Computed values

Task: estimate the GGA-PBEsol result for AlB2P3 (P3m1) (at 7.5 GPa).
Answer: room-temperature resistivity 86.9 uOhm cm

Q: What does r²SCAN give for HgZnSe2 (Pmn2_1)?
A: The V/N is 25.8 Å³ per atom.

Q: What does r²SCAN give for In3B2As5 (I-4m2)?
A: The crystal density is 5.622 g/cm^3, the mean nearest-neighbor separation is 2.396 Å, the lattice parameter a is 3.868 Å, the unit-cell parameter c is 29.25 Å and the average distance from the In site to its 4 nearest neighbors is 2.576 Å.

Q: What does HISS give for Al3BPAsSb2 (Amm2)?
A: The electron effective mass m* is 0.19 m_0.

Q: What does GGA-PBEsol give for KCu2BiCl6 (R-3)?
A: The V/N is 28.6 Å³ per atom.

Q: What does PET-OMat-S (machine-learned potential) give for Sc2GaSi2 (P4/mbm)?
A: The minimum optical phonon frequency ω_min at the Γ point (imaginary modes negative) is 73.63 1/cm.

Task: estimate the r²SCAN result for Al3PAs2 (Imm2) (+3% biaxial strain in the (001) plane, other dimensions held).
Answer: calculated direct band gap 2.040 eV

Task: estimate the HSE result for CsK3S2 (P-4m2).
Answer: E_f -1.09 eV atom⁻¹

Q: What does PBEsol0+SOC give for PbZnSeTe (P3m1) (in the CdZnSeTe lattice)?
A: The calculated direct band gap is 1.461 eV.

Task: estimate the HSE result for CrPt5 (P-62m) (remark: not the ground state; without LO-TO splitting).
Answer: highest optical phonon frequency at Γ 208 1/cm

Task: estimate the MS-B86bl result for Ga5AlN6 (Cmmm) ((001) plane strained biaxially by -2%).
Answer: V/N 9.2 Å³ per atom

Q: What does GGA-PBEsol give for SrH2CaO2BrCl (Cm)?
A: The calculated Eg is 4.55 eV.